Calculated properties

Calculations on Ba2SrMg2In2 [R-3m] with DFT-r2SCAN (remark: metallic, and in good metals electrons carry most of the heat) yield a Pugh's ratio B/G of 1.00, a speed of longitudinal sound waves of 2.90 km s⁻¹, a transverse speed of sound of 1.90 km s⁻¹, an average sound velocity of 2.08 km s⁻¹, a Debye temperature (ΘD) of 189 K and a κ_min of 0.35 W/mK.
With DFT-r2SCAN, we obtain for Sc3Ni2Ga9 [Immm] an interband imaginary permittivity ε″ at 3 eV of 18 and an interband imaginary permittivity ε″ at 5 eV of 11.
With DFT-r2SCAN, we obtain for VMnFe14 [Cmmm] a density of states at the Fermi energy of 0.64 per eV per atom.
Calculations on LuPu2O6 [Immm] with r²SCAN+U yield a volume magnetization μ0M of 0.72 T and a spin polarisation P(EF) of 100 %.